Relaxed structures from a DFT study of S at the coincidence interface of Mo(110) with N-terminated wurtzite AlN(000-1)

They can include metastable forms and reference structures, such as a clean host or a free molecule. Learned potentials proposed many of the starting structures, and made any amorphous part.

A periodic cell (Al40Mo71N40S), relaxed in r2SCAN with the first 32 atoms held:
152
Lattice="-2.7286 7.7175 0 -10.9142 0 0 -1.0442 -0.6612 23.7837" pbc="T T T"
N -10.884 4.419 20.343
N -5.427 4.419 20.343
N -8.123 -0.19 20.369
N -2.667 -0.19 20.369
N -10.875 1.337 20.422
N -5.418 1.337 20.422
N -8.164 2.907 20.392
N -2.707 2.907 20.392
N -13.583 5.993 20.377
N -8.126 5.993 20.377
Al -9.059 1.349 21.027
Al -3.602 1.349 21.027
Al -11.819 2.879 21.017
Al -6.362 2.879 21.017
Al -9.093 4.477 21.002
Al -3.636 4.477 21.002
Al -11.752 5.965 21.004
Al -6.295 5.965 21.004
Al -11.789 -0.212 21.061
Al -6.333 -0.212 21.061
Mo -10.664 1.088 23.52
Mo -5.207 1.088 23.52
Mo -7.94 1.014 23.633
Mo -2.483 1.014 23.633
Mo -8.805 3.602 23.628
Mo -3.348 3.602 23.628
Mo -9.786 6.134 23.608
Mo -4.329 6.134 23.608
Mo -11.526 3.683 23.651
Mo -6.069 3.683 23.651
Mo -12.526 6.201 23.652
Mo -7.07 6.201 23.652
Mo -10.523 0.437 2.024
Mo -7.809 0.435 1.998
Mo -5.072 0.435 2.018
Mo -2.361 0.436 2.004
Mo -11.418 2.989 2.005
Mo -8.706 2.988 2.018
Mo -5.955 2.988 2.014
Mo -3.25 2.99 2.023
Mo -12.35 5.565 2.031
Mo -9.613 5.584 2.043
Mo -6.892 5.565 2.032
Mo -4.15 5.584 2.033
Mo -1.429 1.716 4.247
Mo -10.516 4.282 4.247
Mo -7.796 4.284 4.243
Mo -2.34 4.286 4.244
Mo -8.704 6.864 4.248
Mo -3.261 6.866 4.231
Mo -9.621 1.712 4.254
Mo -6.891 1.714 4.256
Mo -4.144 1.719 4.266
Mo -5.068 4.282 4.255
Mo -11.447 6.856 4.269
Mo -5.974 6.859 4.262
Mo -11.441 3.006 6.442
Mo -12.343 5.586 6.436
Mo -10.536 0.425 6.491
Mo -7.789 0.43 6.473
Mo -5.08 0.417 6.48
Mo -2.339 0.433 6.485
Mo -8.701 2.999 6.487
Mo -5.974 3 6.469
Mo -3.249 2.988 6.483
Mo -9.626 5.564 6.488
Mo -6.888 5.555 6.482
Mo -4.156 5.58 6.459
Mo -9.652 1.715 8.675
Mo -6.936 1.7 8.73
Mo -4.214 1.652 8.682
Mo -1.483 1.717 8.738
Mo -10.538 4.286 8.694
Mo -7.808 4.267 8.692
Mo -5.003 4.274 8.716
Mo -8.683 6.825 8.72
Mo -5.954 6.848 8.712
Mo -3.239 6.826 8.708
Mo -11.406 6.894 8.702
S -2.415 4.162 9.079
Mo -12.235 5.553 10.797
Mo -10.611 0.365 10.882
Mo -5.149 0.371 10.884
Mo -2.296 0.445 10.882
Mo -7.754 0.455 10.855
Mo -11.46 2.934 10.903
Mo -3.381 2.888 10.904
Mo -8.884 2.954 10.927
Mo -6.094 2.98 10.895
Mo -9.595 5.473 10.884
Mo -4.181 5.495 10.87
Mo -6.702 5.582 10.9
N -3.574 1.341 12.747
N -6.369 -0.175 12.819
N -0.906 -0.165 12.827
N -9.02 1.345 12.764
N -9.083 4.406 12.862
N -3.624 4.418 12.854
N -11.776 2.902 13.025
N -6.314 2.894 13.022
N -11.819 5.961 12.96
N -6.394 5.952 13.031
Al -8.169 -0.216 13.497
Al -2.712 -0.221 13.505
Al -10.863 1.367 13.485
Al -5.411 1.357 13.486
Al -8.103 2.891 13.534
Al -2.654 2.901 13.521
Al -10.884 4.437 13.513
Al -5.418 4.431 13.518
Al -13.618 5.973 13.454
Al -8.186 5.969 13.49
N -8.143 -0.182 15.381
N -2.684 -0.179 15.385
N -10.849 1.336 15.378
N -5.394 1.332 15.377
N -8.151 2.89 15.407
N -2.697 2.889 15.399
N -10.866 4.441 15.415
N -5.404 4.436 15.42
N -13.619 5.984 15.364
N -8.174 5.982 15.386
Al -6.338 -0.192 15.994
Al -0.875 -0.194 15.986
Al -9.065 1.348 16.012
Al -3.607 1.35 16.012
Al -11.787 2.885 15.98
Al -6.326 2.884 15.986
Al -9.072 4.44 16.008
Al -3.608 4.444 15.999
Al -11.804 5.983 15.973
Al -6.348 5.981 15.969
N -11.797 -0.19 17.875
N -6.342 -0.188 17.88
N -9.078 1.351 17.899
N -3.621 1.352 17.899
N -11.806 2.877 17.88
N -6.348 2.877 17.884
N -9.068 4.442 17.891
N -3.608 4.444 17.886
N -11.802 5.988 17.867
N -6.346 5.988 17.865
Al -8.144 -0.193 18.485
Al -2.686 -0.194 18.483
Al -10.882 1.342 18.506
Al -5.424 1.343 18.509
Al -8.156 2.899 18.495
Al -2.699 2.9 18.494
Al -10.887 4.433 18.462
Al -5.428 4.434 18.461
Al -13.601 5.99 18.486
Al -8.144 5.989 18.486

A periodic cell (Al40Mo72N40S), relaxed in r2SCAN with the first 32 atoms held:
153
Lattice="-2.7286 7.7175 0 -10.9142 0 0 -1.0442 -0.6612 23.7837" pbc="T T T"
N -10.884 4.419 20.343
N -5.427 4.419 20.343
N -8.123 -0.19 20.369
N -2.667 -0.19 20.369
N -10.875 1.337 20.422
N -5.418 1.337 20.422
N -8.164 2.907 20.392
N -2.707 2.907 20.392
N -13.583 5.993 20.377
N -8.126 5.993 20.377
Al -9.059 1.349 21.027
Al -3.602 1.349 21.027
Al -11.819 2.879 21.017
Al -6.362 2.879 21.017
Al -9.093 4.477 21.002
Al -3.636 4.477 21.002
Al -11.752 5.965 21.004
Al -6.295 5.965 21.004
Al -11.789 -0.212 21.061
Al -6.333 -0.212 21.061
Mo -10.664 1.088 23.52
Mo -5.207 1.088 23.52
Mo -7.94 1.014 23.633
Mo -2.483 1.014 23.633
Mo -8.805 3.602 23.628
Mo -3.348 3.602 23.628
Mo -9.786 6.134 23.608
Mo -4.329 6.134 23.608
Mo -11.526 3.683 23.651
Mo -6.069 3.683 23.651
Mo -12.526 6.201 23.652
Mo -7.07 6.201 23.652
Mo -10.535 0.416 2.003
Mo -7.816 0.412 1.983
Mo -5.078 0.417 2.001
Mo -2.361 0.409 1.982
Mo -11.428 2.965 1.992
Mo -8.716 2.968 1.997
Mo -5.966 2.97 1.99
Mo -3.258 2.967 2.001
Mo -12.357 5.544 2.016
Mo -6.901 5.546 2.015
Mo -9.617 5.558 2.019
Mo -4.155 5.561 2.02
Mo -9.623 1.678 4.214
Mo -6.899 1.687 4.219
Mo -4.161 1.674 4.208
Mo -1.438 1.683 4.22
Mo -7.802 4.249 4.209
Mo -2.346 4.249 4.22
Mo -10.53 4.252 4.227
Mo -5.073 4.25 4.223
Mo -11.448 6.832 4.218
Mo -8.717 6.83 4.219
Mo -5.983 6.824 4.221
Mo -3.26 6.827 4.214
Mo -10.545 0.392 6.442
Mo -7.809 0.381 6.429
Mo -5.09 0.367 6.414
Mo -2.345 0.364 6.439
Mo -5.993 2.949 6.412
Mo -3.263 2.945 6.424
Mo -11.459 2.951 6.436
Mo -8.724 2.959 6.446
Mo -12.353 5.526 6.421
Mo -9.629 5.514 6.424
Mo -6.895 5.515 6.432
Mo -4.163 5.517 6.454
Mo -4.22 1.635 8.6
Mo -9.637 1.682 8.637
Mo -7.807 4.227 8.632
Mo -5.107 4.222 8.644
Mo -8.688 6.807 8.642
Mo -11.395 6.862 8.617
Mo -1.468 1.613 8.662
Mo -6.941 1.662 8.669
Mo -2.31 4.228 8.678
Mo -10.508 4.264 8.665
Mo -5.976 6.786 8.663
Mo -3.218 6.808 8.665
Mo -11.443 2.806 10.849
Mo -4.24 5.46 10.79
Mo -5.255 0.207 10.854
Mo -2.253 0.306 10.86
Mo -10.615 0.394 10.896
Mo -7.748 0.528 10.901
Mo -3.727 2.439 10.882
Mo -8.881 2.915 10.923
Mo -6.171 3 10.917
Mo -9.452 5.42 10.855
Mo -6.744 5.553 10.921
S -2.347 4.199 10.976
Mo -11.87 5.933 10.96
N -9.016 1.393 12.82
N -6.361 -0.125 12.859
N -0.89 -0.121 12.853
N -3.57 1.372 12.863
N -9.08 4.447 12.878
N -11.773 2.923 13.041
N -6.338 2.931 13.038
N -6.403 5.985 13.019
N -11.824 6.021 13.09
N -3.683 4.525 13.154
Al -8.154 -0.161 13.55
Al -2.704 -0.19 13.54
Al -10.867 1.406 13.526
Al -5.404 1.397 13.512
Al -10.883 4.46 13.544
Al -8.193 6.015 13.517
Al -8.119 2.931 13.571
Al -2.676 2.958 13.555
Al -5.453 4.472 13.601
Al -13.644 6.039 13.567
N -2.684 -0.163 15.417
N -8.131 -0.138 15.428
N -10.851 1.367 15.415
N -5.398 1.37 15.407
N -8.16 2.922 15.439
N -2.686 2.914 15.444
N -10.864 4.467 15.444
N -8.176 6.016 15.409
N -5.45 4.462 15.493
N -13.605 6.042 15.458
Al -6.333 -0.156 16.02
Al -0.879 -0.154 16.033
Al -9.07 1.379 16.04
Al -3.605 1.38 16.027
Al -11.789 2.914 16.006
Al -6.342 2.905 16.026
Al -9.074 4.471 16.03
Al -3.618 4.475 15.995
Al -11.793 6.019 16.002
Al -6.359 6.012 16.013
N -11.803 -0.166 17.91
N -6.339 -0.172 17.9
N -9.081 1.369 17.921
N -3.623 1.368 17.914
N -11.804 2.896 17.902
N -6.355 2.887 17.913
N -9.068 4.46 17.908
N -3.614 4.461 17.896
N -11.795 6.005 17.892
N -6.351 6.009 17.897
Al -8.142 -0.177 18.491
Al -2.69 -0.175 18.494
Al -10.884 1.361 18.517
Al -5.423 1.357 18.517
Al -8.159 2.914 18.505
Al -2.702 2.919 18.493
Al -10.886 4.449 18.469
Al -5.428 4.448 18.462
Al -13.603 6.003 18.484
Al -8.147 6.005 18.496

A slab (Al40Mo72N40S, net moment 2.3 μB), relaxed in r2SCAN with the first 32 atoms held:
153
Lattice="-2.7286 7.7175 0 -10.9142 0 0 0 0 34.56" pbc="T T F"
N -8.164 2.907 13.831
N -2.707 2.907 13.831
N -10.884 4.419 13.782
N -5.427 4.419 13.782
N -8.126 5.993 13.817
N -2.669 5.993 13.817
N -10.852 7.528 13.809
N -5.396 7.528 13.809
N -10.875 1.337 13.861
N -5.418 1.337 13.861
Al -9.093 4.477 14.441
Al -3.636 4.477 14.441
Al -11.752 5.965 14.443
Al -6.295 5.965 14.443
Al -9.059 1.349 14.467
Al -3.602 1.349 14.467
Al -11.819 2.879 14.457
Al -6.362 2.879 14.457
Al -9.062 7.506 14.5
Al -3.604 7.506 14.5
Mo -10.664 1.088 16.959
Mo -5.207 1.088 16.959
Mo -9.786 6.134 17.048
Mo -4.329 6.134 17.048
Mo -7.94 1.014 17.072
Mo -2.483 1.014 17.072
Mo -8.805 3.602 17.067
Mo -3.348 3.602 17.067
Mo -11.526 3.683 17.09
Mo -6.069 3.683 17.09
Mo -12.526 6.201 17.091
Mo -7.07 6.201 17.091
S -9.986 6.006 5.534
N -6.378 2.889 6.447
N -9.241 4.726 6.357
N -11.492 6.008 6.374
N -9.232 7.305 6.372
N -9.107 1.418 6.527
N -6.336 5.964 6.544
N -3.578 7.523 6.511
N -3.653 1.294 6.581
N -11.828 2.899 6.552
N -3.588 4.426 6.576
Al -5.506 1.37 6.831
Al -8.142 2.895 6.831
Al -10.896 1.373 6.887
Al -5.473 4.413 6.892
Al -2.67 6.024 6.854
Al -5.361 7.44 6.916
Al -2.653 2.85 6.968
Al -10.953 4.32 7.126
Al -8.011 6.001 7.105
Al -10.973 7.7 7.109
N -5.444 1.294 8.791
N -8.17 2.973 8.825
N -2.618 5.956 8.806
N -10.874 1.356 8.913
N -2.725 2.872 8.901
N -5.382 4.426 8.88
N -5.405 7.534 8.891
N -10.874 4.442 8.976
N -8.149 5.991 8.954
N -10.877 7.553 8.957
Al -6.345 2.891 9.335
Al -3.637 1.325 9.417
Al -9.09 1.417 9.411
Al -11.822 2.859 9.431
Al -3.596 4.437 9.414
Al -6.302 5.976 9.405
Al -3.586 7.522 9.362
Al -9.064 4.452 9.493
Al -11.787 5.995 9.486
Al -9.07 7.528 9.48
N -6.351 2.874 11.31
N -3.606 4.45 11.339
N -6.334 5.98 11.338
N -3.604 7.513 11.32
N -3.636 1.347 11.351
N -9.074 1.375 11.355
N -11.822 2.879 11.364
N -9.071 4.449 11.383
N -11.802 5.993 11.373
N -9.067 7.534 11.37
Al -10.883 1.338 11.889
Al -5.427 1.353 11.919
Al -8.148 2.903 11.909
Al -2.711 2.896 11.899
Al -10.892 4.426 11.89
Al -5.425 4.425 11.861
Al -8.131 5.993 11.905
Al -2.694 5.99 11.909
Al -10.876 7.546 11.902
Al -5.406 7.523 11.879
Mo -9.752 2.329 19.231
Mo -7.005 2.326 19.226
Mo -4.295 2.329 19.231
Mo -1.548 2.326 19.226
Mo -7.94 4.907 19.246
Mo -2.482 4.907 19.246
Mo -11.582 7.488 19.214
Mo -8.84 7.492 19.232
Mo -6.125 7.488 19.214
Mo -3.383 7.492 19.232
Mo -10.651 4.918 19.254
Mo -5.194 4.918 19.254
Mo -10.658 1.049 21.461
Mo -5.201 1.049 21.461
Mo -7.93 1.052 21.461
Mo -2.473 1.052 21.461
Mo -11.569 3.624 21.467
Mo -8.837 3.618 21.464
Mo -6.112 3.624 21.467
Mo -3.38 3.618 21.464
Mo -12.481 6.197 21.467
Mo -9.754 6.201 21.463
Mo -7.024 6.197 21.467
Mo -4.297 6.201 21.463
Mo -9.748 2.339 23.698
Mo -7.021 2.336 23.695
Mo -4.291 2.339 23.698
Mo -1.564 2.336 23.695
Mo -10.659 4.907 23.699
Mo -7.932 4.913 23.697
Mo -5.202 4.907 23.699
Mo -2.475 4.913 23.697
Mo -11.569 7.484 23.696
Mo -8.842 7.483 23.696
Mo -6.112 7.484 23.696
Mo -3.385 7.483 23.696
Mo -10.66 1.052 25.938
Mo -7.931 1.051 25.939
Mo -5.203 1.052 25.938
Mo -2.474 1.051 25.939
Mo -11.569 3.625 25.938
Mo -8.84 3.622 25.938
Mo -6.112 3.625 25.938
Mo -3.383 3.622 25.938
Mo -12.479 6.196 25.937
Mo -9.75 6.197 25.939
Mo -7.022 6.196 25.937
Mo -4.293 6.197 25.939
Mo -9.751 2.34 28.063
Mo -7.021 2.338 28.063
Mo -4.294 2.34 28.063
Mo -1.564 2.338 28.063
Mo -10.659 4.909 28.063
Mo -7.931 4.911 28.064
Mo -5.202 4.909 28.063
Mo -2.474 4.911 28.064
Mo -11.57 7.483 28.063
Mo -8.84 7.481 28.063
Mo -6.113 7.483 28.063
Mo -3.383 7.481 28.063

A slab (Al40Mo72N40S, net moment 2.3 μB), relaxed in r2SCAN with the first 32 atoms held:
153
Lattice="-2.7286 7.7175 0 -10.9142 0 0 0 0 34.56" pbc="T T F"
N -8.164 2.907 13.831
N -2.707 2.907 13.831
N -10.884 4.419 13.782
N -5.427 4.419 13.782
N -8.126 5.993 13.817
N -2.669 5.993 13.817
N -10.852 7.528 13.809
N -5.396 7.528 13.809
N -10.875 1.337 13.861
N -5.418 1.337 13.861
Al -9.093 4.477 14.441
Al -3.636 4.477 14.441
Al -11.752 5.965 14.443
Al -6.295 5.965 14.443
Al -9.059 1.349 14.467
Al -3.602 1.349 14.467
Al -11.819 2.879 14.457
Al -6.362 2.879 14.457
Al -9.062 7.506 14.5
Al -3.604 7.506 14.5
Mo -10.664 1.088 16.959
Mo -5.207 1.088 16.959
Mo -9.786 6.134 17.048
Mo -4.329 6.134 17.048
Mo -7.94 1.014 17.072
Mo -2.483 1.014 17.072
Mo -8.805 3.602 17.067
Mo -3.348 3.602 17.067
Mo -11.526 3.683 17.09
Mo -6.069 3.683 17.09
Mo -12.526 6.201 17.091
Mo -7.07 6.201 17.091
S -9.989 2.901 5.526
N -9.251 4.183 6.341
N -9.248 1.623 6.351
N -11.524 2.91 6.39
N -6.339 2.873 6.545
N -6.367 5.93 6.527
N -11.83 6.034 6.521
N -9.102 7.522 6.466
N -3.581 1.331 6.566
N -3.572 4.422 6.581
N -3.641 7.523 6.552
Al -8.146 6.039 6.829
Al -10.865 7.513 6.835
Al -5.467 1.331 6.897
Al -2.601 2.875 6.862
Al -5.455 4.401 6.925
Al -2.679 6.047 6.934
Al -5.403 7.429 6.928
Al -10.953 1.224 7.126
Al -8.019 2.907 7.098
Al -10.958 4.605 7.106
N -2.627 2.885 8.801
N -8.191 5.926 8.802
N -10.906 7.602 8.826
N -5.38 1.337 8.876
N -5.384 4.425 8.899
N -2.697 5.97 8.91
N -5.44 7.521 8.897
N -10.872 1.355 8.971
N -8.149 2.902 8.953
N -10.878 4.456 8.957
Al -9.074 7.52 9.331
Al -3.6 1.344 9.414
Al -6.302 2.876 9.41
Al -3.592 4.431 9.416
Al -11.812 6.041 9.407
Al -6.363 5.962 9.359
Al -3.64 7.497 9.427
Al -9.066 1.365 9.498
Al -11.785 2.901 9.489
Al -9.069 4.444 9.482
N -3.611 1.362 11.348
N -3.605 4.429 11.342
N -11.796 6.005 11.338
N -6.355 5.978 11.316
N -9.07 7.52 11.3
N -9.078 1.357 11.395
N -11.814 2.888 11.382
N -6.345 2.876 11.351
N -9.073 4.447 11.375
N -3.62 7.521 11.353
Al -10.888 1.334 11.922
Al -5.422 1.335 11.887
Al -8.147 2.904 11.914
Al -2.708 2.897 11.925
Al -10.89 4.449 11.888
Al -5.428 4.432 11.864
Al -8.144 5.997 11.894
Al -2.687 5.986 11.888
Al -10.858 7.53 11.9
Al -5.424 7.518 11.882
Mo -9.752 2.329 19.231
Mo -7.005 2.326 19.226
Mo -4.294 2.329 19.231
Mo -1.548 2.326 19.226
Mo -7.939 4.907 19.246
Mo -2.482 4.907 19.247
Mo -11.582 7.488 19.214
Mo -8.84 7.492 19.232
Mo -6.125 7.488 19.214
Mo -3.383 7.492 19.232
Mo -10.651 4.918 19.254
Mo -5.194 4.918 19.254
Mo -10.658 1.05 21.461
Mo -5.201 1.05 21.461
Mo -7.93 1.052 21.461
Mo -2.473 1.052 21.461
Mo -11.569 3.624 21.467
Mo -8.837 3.618 21.464
Mo -6.112 3.624 21.467
Mo -3.38 3.618 21.464
Mo -12.481 6.197 21.467
Mo -9.754 6.201 21.463
Mo -7.024 6.197 21.467
Mo -4.296 6.201 21.463
Mo -9.748 2.339 23.698
Mo -7.021 2.336 23.695
Mo -4.291 2.339 23.698
Mo -1.564 2.336 23.695
Mo -10.659 4.907 23.699
Mo -7.932 4.913 23.697
Mo -5.202 4.907 23.699
Mo -2.475 4.913 23.697
Mo -11.569 7.484 23.696
Mo -8.842 7.483 23.696
Mo -6.112 7.484 23.696
Mo -3.385 7.484 23.696
Mo -10.66 1.052 25.938
Mo -7.931 1.051 25.939
Mo -5.203 1.052 25.938
Mo -2.474 1.051 25.939
Mo -11.569 3.626 25.938
Mo -8.84 3.622 25.939
Mo -6.112 3.626 25.938
Mo -3.383 3.622 25.938
Mo -12.479 6.196 25.937
Mo -9.75 6.197 25.939
Mo -7.022 6.196 25.937
Mo -4.293 6.197 25.939
Mo -9.751 2.34 28.063
Mo -7.021 2.338 28.063
Mo -4.293 2.34 28.063
Mo -1.564 2.338 28.063
Mo -10.659 4.909 28.063
Mo -7.931 4.911 28.064
Mo -5.202 4.909 28.063
Mo -2.474 4.911 28.064
Mo -11.57 7.483 28.063
Mo -8.84 7.481 28.063
Mo -6.113 7.483 28.063
Mo -3.383 7.481 28.063

A slab (Al40Mo72N40S, net moment 2.3 μB), relaxed in r2SCAN with the first 32 atoms held:
153
Lattice="-2.7286 7.7175 0 -10.9142 0 0 0 0 34.56" pbc="T T F"
N -8.164 2.907 13.831
N -2.707 2.907 13.831
N -10.884 4.419 13.782
N -5.427 4.419 13.782
N -8.126 5.993 13.817
N -2.669 5.993 13.817
N -10.852 7.528 13.809
N -5.396 7.528 13.809
N -10.875 1.337 13.861
N -5.418 1.337 13.861
Al -9.093 4.477 14.441
Al -3.636 4.477 14.441
Al -11.752 5.965 14.443
Al -6.295 5.965 14.443
Al -9.059 1.349 14.467
Al -3.602 1.349 14.467
Al -11.819 2.879 14.457
Al -6.362 2.879 14.457
Al -9.062 7.506 14.5
Al -3.604 7.506 14.5
Mo -10.664 1.088 16.959
Mo -5.207 1.088 16.959
Mo -9.786 6.134 17.048
Mo -4.329 6.134 17.048
Mo -7.94 1.014 17.072
Mo -2.483 1.014 17.072
Mo -8.805 3.602 17.067
Mo -3.348 3.602 17.067
Mo -11.526 3.683 17.09
Mo -6.069 3.683 17.09
Mo -12.526 6.201 17.091
Mo -7.07 6.201 17.091
S -7.254 1.377 5.532
N -6.509 0.096 6.355
N -8.761 1.377 6.369
N -6.502 2.675 6.374
N -3.607 1.334 6.534
N -11.764 2.891 6.513
N -9.107 4.503 6.535
N -6.375 5.974 6.451
N -3.653 4.38 6.585
N -11.825 5.986 6.557
N -3.586 7.513 6.574
Al -5.506 4.455 6.836
Al -8.141 5.981 6.832
Al -10.855 1.394 6.857
Al -2.634 2.807 6.917
Al -10.896 4.458 6.893
Al -5.472 7.502 6.889
Al -2.651 5.937 6.965
Al -5.279 1.37 7.105
Al -8.244 3.065 7.111
Al -10.95 7.409 7.123
N -10.803 1.325 8.808
N -5.447 4.378 8.798
N -8.169 6.061 8.821
N -2.679 2.898 8.893
N -10.878 4.438 8.924
N -2.724 5.96 8.896
N -5.379 7.52 8.875
N -5.417 1.359 8.954
N -8.15 2.918 8.96
N -10.871 7.535 8.973
Al -6.343 5.984 9.329
Al -3.575 1.343 9.415
Al -11.776 2.885 9.368
Al -3.634 4.412 9.412
Al -9.087 4.504 9.405
Al -11.819 5.953 9.424
Al -3.595 7.523 9.413
Al -9.061 1.362 9.494
Al -6.346 2.89 9.485
Al -9.062 7.539 9.492
N -11.801 2.867 11.333
N -3.63 4.438 11.339
N -9.067 4.466 11.344
N -6.341 5.976 11.295
N -3.602 7.533 11.336
N -3.614 1.347 11.355
N -9.081 1.361 11.389
N -6.351 2.887 11.381
N -11.812 5.983 11.351
N -9.066 7.532 11.381
Al -10.887 1.344 11.925
Al -5.41 1.347 11.922
Al -8.166 2.919 11.91
Al -2.695 2.896 11.887
Al -10.887 4.428 11.861
Al -5.431 4.442 11.888
Al -8.133 5.991 11.9
Al -2.696 5.984 11.891
Al -10.878 7.52 11.905
Al -5.411 7.519 11.876
Mo -9.752 2.329 19.231
Mo -7.005 2.326 19.226
Mo -4.295 2.329 19.231
Mo -1.548 2.326 19.226
Mo -7.94 4.907 19.246
Mo -2.482 4.907 19.246
Mo -11.583 7.488 19.214
Mo -8.84 7.492 19.232
Mo -6.125 7.488 19.214
Mo -3.383 7.492 19.232
Mo -10.652 4.918 19.254
Mo -5.194 4.918 19.254
Mo -10.659 1.049 21.461
Mo -5.201 1.05 21.461
Mo -7.931 1.052 21.461
Mo -2.473 1.052 21.461
Mo -11.569 3.624 21.467
Mo -8.837 3.618 21.464
Mo -6.112 3.624 21.466
Mo -3.38 3.618 21.464
Mo -12.481 6.197 21.467
Mo -9.754 6.201 21.463
Mo -7.024 6.197 21.467
Mo -4.297 6.201 21.463
Mo -9.749 2.339 23.698
Mo -7.021 2.336 23.695
Mo -4.291 2.339 23.698
Mo -1.564 2.336 23.695
Mo -10.66 4.907 23.699
Mo -7.932 4.913 23.697
Mo -5.202 4.907 23.699
Mo -2.475 4.913 23.697
Mo -11.569 7.484 23.696
Mo -8.842 7.483 23.696
Mo -6.112 7.484 23.696
Mo -3.385 7.484 23.696
Mo -10.66 1.052 25.938
Mo -7.931 1.051 25.939
Mo -5.203 1.052 25.938
Mo -2.474 1.051 25.939
Mo -11.57 3.626 25.938
Mo -8.84 3.622 25.938
Mo -6.112 3.626 25.938
Mo -3.383 3.622 25.938
Mo -12.48 6.196 25.937
Mo -9.75 6.197 25.939
Mo -7.022 6.196 25.937
Mo -4.293 6.197 25.939
Mo -9.751 2.34 28.063
Mo -7.021 2.338 28.063
Mo -4.294 2.34 28.063
Mo -1.564 2.338 28.063
Mo -10.659 4.909 28.063
Mo -7.931 4.911 28.064
Mo -5.202 4.909 28.063
Mo -2.474 4.911 28.064
Mo -11.57 7.483 28.063
Mo -8.84 7.481 28.063
Mo -6.113 7.483 28.063
Mo -3.383 7.481 28.063

A slab (Al40Mo72N40S, net moment 6.3 μB), relaxed in r2SCAN with the first 32 atoms held:
153
Lattice="-2.7286 7.7175 0 -10.9142 0 0 0 0 34.56" pbc="T T F"
N -8.164 2.907 13.831
N -2.707 2.907 13.831
N -10.884 4.419 13.782
N -5.427 4.419 13.782
N -8.126 5.993 13.817
N -2.669 5.993 13.817
N -10.852 7.528 13.809
N -5.396 7.528 13.809
N -10.875 1.337 13.861
N -5.418 1.337 13.861
Al -9.093 4.477 14.441
Al -3.636 4.477 14.441
Al -11.752 5.965 14.443
Al -6.295 5.965 14.443
Al -9.059 1.349 14.467
Al -3.602 1.349 14.467
Al -11.819 2.879 14.457
Al -6.362 2.879 14.457
Al -9.062 7.506 14.5
Al -3.604 7.506 14.5
Mo -10.664 1.088 16.959
Mo -5.207 1.088 16.959
Mo -9.786 6.134 17.048
Mo -4.329 6.134 17.048
Mo -7.94 1.014 17.072
Mo -2.483 1.014 17.072
Mo -8.805 3.602 17.067
Mo -3.348 3.602 17.067
Mo -11.526 3.683 17.09
Mo -6.069 3.683 17.09
Mo -12.526 6.201 17.091
Mo -7.07 6.201 17.091
N -11.808 2.896 6.504
N -6.351 2.896 6.503
N -9.079 7.528 6.499
N -3.622 7.529 6.5
N -9.083 1.353 6.62
N -3.626 1.353 6.62
N -9.078 4.442 6.627
N -3.621 4.442 6.627
N -11.805 5.981 6.627
N -6.347 5.981 6.627
Al -10.947 1.353 6.898
Al -5.49 1.353 6.898
Al -8.089 2.896 6.956
Al -2.632 2.896 6.956
Al -10.915 4.377 6.964
Al -5.458 4.376 6.963
Al -8.186 6.047 6.955
Al -2.728 6.047 6.955
Al -10.816 7.528 6.953
Al -5.359 7.528 6.953
N -10.861 1.353 8.888
N -5.404 1.353 8.888
N -8.159 2.894 8.902
N -2.701 2.894 8.902
N -10.865 4.452 8.907
N -5.407 4.452 8.907
N -8.134 5.968 8.897
N -2.677 5.968 8.897
N -10.886 7.531 8.899
N -5.429 7.531 8.899
Al -9.081 1.353 9.441
Al -3.624 1.353 9.441
Al -11.793 2.887 9.399
Al -6.336 2.887 9.399
Al -9.064 4.439 9.443
Al -3.607 4.439 9.443
Al -11.794 5.987 9.441
Al -6.337 5.987 9.441
Al -9.06 7.531 9.393
Al -3.603 7.531 9.393
N -11.809 2.884 11.345
N -6.352 2.884 11.345
N -9.069 7.527 11.333
N -3.612 7.527 11.333
N -9.077 1.354 11.368
N -3.62 1.354 11.368
N -9.072 4.445 11.358
N -3.615 4.445 11.358
N -11.799 5.987 11.354
N -6.342 5.987 11.354
Al -10.883 1.344 11.901
Al -5.426 1.344 11.901
Al -8.156 2.9 11.903
Al -2.699 2.9 11.903
Al -10.887 4.431 11.88
Al -5.43 4.431 11.88
Al -8.147 5.992 11.896
Al -2.69 5.992 11.896
Al -10.867 7.529 11.895
Al -5.41 7.529 11.895
Mo -9.751 2.328 19.233
Mo -7.005 2.326 19.224
Mo -4.294 2.33 19.232
Mo -1.548 2.326 19.225
Mo -7.941 4.908 19.248
Mo -2.481 4.908 19.245
Mo -11.582 7.489 19.212
Mo -8.84 7.493 19.233
Mo -6.125 7.49 19.213
Mo -3.384 7.491 19.232
Mo -10.65 4.918 19.255
Mo -5.195 4.918 19.252
Mo -5.204 1.048 21.461
Mo -10.655 1.052 21.461
Mo -7.93 1.052 21.464
Mo -2.473 1.052 21.458
Mo -11.568 3.624 21.468
Mo -8.835 3.617 21.465
Mo -6.112 3.626 21.467
Mo -3.382 3.616 21.464
Mo -12.48 6.197 21.468
Mo -9.756 6.203 21.463
Mo -7.024 6.198 21.469
Mo -4.294 6.203 21.463
Mo -9.745 2.337 23.705
Mo -7.021 2.337 23.696
Mo -4.285 2.336 23.69
Mo -1.559 2.333 23.697
Mo -10.649 4.901 23.697
Mo -7.941 4.92 23.695
Mo -5.208 4.907 23.7
Mo -2.469 4.914 23.698
Mo -11.568 7.484 23.698
Mo -8.845 7.485 23.704
Mo -6.117 7.488 23.698
Mo -3.391 7.487 23.688
Mo -7.931 1.052 25.94
Mo -2.473 1.052 25.941
Mo -11.55 3.61 25.947
Mo -3.383 3.614 25.932
Mo -6.093 3.659 25.895
Mo -12.498 6.163 25.894
Mo -7.042 6.212 25.947
Mo -4.292 6.207 25.933
Mo -10.645 1.042 25.956
Mo -5.218 1.061 25.956
Mo -8.827 3.616 25.957
Mo -9.762 6.204 25.957
Mo -5.199 4.91 28.041
Mo -2.475 4.911 28.042
Mo -9.726 2.32 28.147
Mo -4.287 2.349 28.064
Mo -1.537 2.321 28.058
Mo -6.956 2.421 28.088
Mo -10.644 4.888 28.06
Mo -7.945 4.934 28.06
Mo -11.633 7.4 28.087
Mo -8.865 7.502 28.147
Mo -6.138 7.501 28.058
Mo -3.39 7.474 28.064
S -7.94 1.058 29.78
